Calculated properties

We ran r2SCAN+rVV10 on MnTe2 (space group #164) and found that its Mn local moment is 3.67 μB and its Te local moment is -0.21 μB. As measured, MnTe2 (pyrite, Pa-3) has an ordered moment of 5 μB (for Mn).

When VMo2O6 (space group #136) is calculated with r2SCAN+U, the V local moment is 1.14 μB and the Mo local moment is 1.14 μB.

When ZnMn2S4 (space group Fd-3m) is calculated with r2SCAN, the Mn local moment is 3.83 μB and the S local moment is -0.06 μB.

We ran r2SCAN on GdPtAs (space group #194) and found that its Pt local moment is -0.05 μB and its As local moment is -0.04 μB.